At the r²SCAN level, an O vacancy with added 2 H near the interface of SiO2 on the polar faces of 4H-SiC (2.6 Å into the amorphous SiO2 from interface 1, the Si face, (0001), of 4H-SiC against SiO2) (remark: one site in one model; a metastable level in HSE06; includes a wider rearrangement of the stack; its rebonding leaves an atom further out short of a bond; the same calculation in HSE06 missed its lab check) shows a Fermi level above the 4H-SiC VBM at which charge states +2 and +1 have equal formation energy of 0.69 eV and a Fermi level above the 4H-SiC VBM at which charge states +1 and 0 have equal formation energy of 0.60 eV.